First-principles data

RPBE//r²SCAN+rVV10 run on otherwise H-covered Si(110), reaction Si2H6(g) → SiH3* + SiH3* (dissociative adsorption; SiH3 goes to the Ge atom and SiH3 to the Si atom) at two bonded surface atoms (bare Si and bare Ge), 1.25 nm² cell (remark: r2SCAN+rVV10 missed its lab check on barriers) finished: surface reaction barrier from the adsorbed reactant, E_act = 0.62 eV, transition state energy with respect to the isolated reactants = 0.85 eV, barrier for the reverse reaction = 1.98 eV, overall energy barrier (largest rise from any state to a later one) = 0.85 eV
ωB97M-V//r²SCAN+rVV10 run on hydroxylated α-cristobalite SiO2(101) surface with a single-silanol density of 4.9 OH/nm², etch step (*O)Si(OH)3 + H2O(g) + H2O(g) → *OH + H2O(g) + Si(OH)4(g) (H2O breaking the last Si-O back bond, with a second H2O as the proton's relay; once the site has reacted with 2 H2O), 1.63 nm^2 surface supercell (remark: r2SCAN+rVV10 missed its lab check on barriers; a higher saddle may lie on the way; the saddle covers only a later part of the step) finished: forward activation barrier starting from the adsorbed reactant = 2.47 eV, TS energy relative to separated reactants = 1.11 eV
rev-vdW-DF2//r²SCAN+rVV10 run on bare W(110) slab, reaction C2H3O2* → CH3* + CO2 at a full inhibitor layer of acetic acid (bound by AcOH → C2H3O2* + ½ H2; 7.4 per nm²), simulation cell cross-section 1.48 nm² (remark: r2SCAN+rVV10 missed its lab check on layers' densities and losses; a higher saddle may lie on the way) finished: kinetic barrier = 3.22 eV
r²SCAN+rVV10 run on H-covered AlN(000-1), reaction Mg(C5H5)2(g) + H* → MgC5H5* + C5H6(g) (exchange with a surface group; the molecule's C atom bonds to the surface group's H atom, and the rest of the molecule stays on the surface) at a surface N atom, H on three top atoms in four, 1.00 nm² cell (remark: not checked against measurements; crowded by its periodic images) finished: Ea from an intermediate = 1.46 eV, transition state energy with respect to the isolated reactants = 0.51 eV, reverse barrier relative to an intermediate state = 0.60 eV
r²SCAN+rVV10 run on otherwise H-covered 4H-SiC(000-1), reaction H(g) + Cl* → HCl(g) (abstraction by a radical) at a surface C atom, a neighbouring C bears H, 0.98 nm² cell (remark: this method missed its lab check on barriers) finished: surface reaction barrier from the adsorbed reactant, E_act = 0.02 eV, transition state energy with respect to the isolated reactants = -0.02 eV, reverse activation barrier measured from the adsorbed final state = 1.10 eV, overall reaction barrier, maximum energy rise from any state to a subsequent state, including product desorption = 0.18 eV
HSE06-D3(BJ)//r²SCAN+rVV10 run on H/Si(110) surface, H-covered everywhere but the reaction site, reaction SiCl4(g) → SiCl3* + Cl* (dissociative adsorption) at two bonded surface atoms (bare Si and bare Si), periodic surface cell, 1.25 nm² (remark: r2SCAN+rVV10 missed its lab check on barriers) finished: surface reaction barrier from the adsorbed reactant, E_act = 0.35 eV, transition state energy with respect to the isolated reactants = -0.17 eV, barrier for the reverse reaction = 2.30 eV, overall energy barrier (largest rise from any state to a later one) = 0.35 eV
rev-vdW-DF2//r²SCAN+rVV10 run on β-Si3N4(0001) with 6.0 NH2 and 6.0 NH per nm², etch step (*N)SiF3 + H2(g) → *NH + SiHF3(g) (H2 breaking the last Si-N back bond; once the site has reacted with 2 HF; the site also has a dative bond), 1.50 nm² cell (remark: r2SCAN+rVV10 missed its lab check on barriers; the reference surface relaxed to a lower form) finished: E(TS) − E(adsorbed reactants) = 1.85 eV, barrier height relative to the separated reactants = 1.78 eV, E(TS) − E(adsorbed products) = 1.57 eV
r²SCAN+rVV10 run on bare TiN(100), reaction C5H7O2* + H2 → Hacac + H* at a full inhibitor layer of acetylacetone (enol) (bound by Hacac → C5H7O2* + ½ H2; 3.4 per nm²), 1.78 nm² cell (remark: this method missed its lab check on layers' densities and losses) finished: ETS − EIS, with the adsorbed state as initial state (IS) = 1.22 eV, TS energy relative to separated reactants = 0.98 eV, ΔE_rxn (separated reactants → adsorbed products) = 0.97 eV, reaction energy from the separated reactants to the separated products = 2.23 eV, energy required to desorb the gaseous product = 1.26 eV
PBE0-D3(BJ) on r²SCAN+rVV10 geometries run on Al2O3 with an amorphous structure, reaction Al-O + NH3 → Al-NH2 + H-O of one molecule with one Al-O bond, bond with min. ETS among those tested (remark: barely checked against measurements; a learned potential made the glass; probably about 0.2 eV too low, to judge by coupled cluster on molecules; the search is unsure in glasses with a metal; the molecule may have easier ways to react) finished: activation energy Ea from the lowest-energy pre-reaction state at the bond = 0.82 eV
rev-vdW-DF2//r²SCAN+rVV10 run on Mo(110) with 0.9 O per nm² on its terrace, etch step *MoO + *O → MoO2(g) (the Mo is an adatom, and takes O from the terrace), 1.12 nm² cell (remark: not checked against measurements; a higher saddle may lie on the way; its electronic state is in doubt; other bonds change too) finished: forward activation energy = 0.49 eV, reverse reaction barrier with the products still adsorbed = 0.41 eV
optB88-vdW//r²SCAN+rVV10 run on w-CoO(0001) with a bridging OH density of 5.7 × 10¹⁴ cm⁻² (Co native oxide model), reaction C6H6N* + H2O → aniline + OH* at a full inhibitor layer of aniline (bound by aniline + OH* → C6H6N* + H2O; 3.6 per nm²), simulation cell cross-section 1.40 nm² (remark: r2SCAN+rVV10 missed its lab check on layers' densities and losses; includes a rearrangement of the surface; this method nearly closes the oxide's gap) finished: ETS − EIS, with the adsorbed state as initial state (IS) = 0.22 eV
r²SCAN+rVV10 run on amorphous WO3 slab with a surface OH density of 4.1 per nm², modeling the native oxide on tungsten, reaction O-H* + Ru(dmpd)2 → O-Ru(dmpd)* + Hdmpd (Ru(dmpd)2 = bis(2,4-dimethylpentadienyl)ruthenium), simulation cell cross-section 1.46 nm² (remark: this method missed its lab check on barriers; a lower path may exist; one patch of a glass that a learned potential made; the saddle may be that of another motion) finished: ETS − EIS, with the adsorbed state as initial state (IS) = 0.38 eV, TS energy relative to separated reactants = -0.83 eV
rev-vdW-DF2//r²SCAN+rVV10 run on alpha-AlF3 (01-12) slab with one surplus AlF3 formula unit on the surface, ligand transfer F* + SiBr4 → Br* + SiFBr3, which hands Br to the added Al atom (originally bonded to 5 F), 1.92 nm^2 surface supercell (remark: r2SCAN+rVV10 missed its lab check on barriers; a higher saddle may lie on the way; a lower path may exist; the barrier may be largely the molecule's release from another site) finished: forward activation barrier starting from the adsorbed reactant = 1.26 eV, TS energy relative to separated reactants = 0.69 eV, reverse reaction barrier with the products still adsorbed = 1.01 eV, overall activation energy with desorption included, taken as the largest climb from any state to a later one = 1.26 eV
HSE06-D3(BJ)//r²SCAN+rVV10 run on amorphous-state AlOF, ligand transfer F* + AlCl(CH3)2 → Cl* + AlF(CH3)2, which hands Cl to a top Al atom (originally bonded to 4 F and 2 O), 1.39 nm^2 surface supercell (remark: r2SCAN+rVV10 missed its lab check on barriers; a higher saddle may lie on the way; a lower path may exist; one site of one small amorphous model; the barrier may be largely the molecule's release from another site; the starting site has a lower form) finished: forward activation barrier starting from the adsorbed reactant = 1.74 eV, TS energy relative to separated reactants = 0.03 eV, reverse reaction barrier with the products still adsorbed = 2.02 eV, overall activation energy with desorption included, taken as the largest climb from any state to a later one = 2.17 eV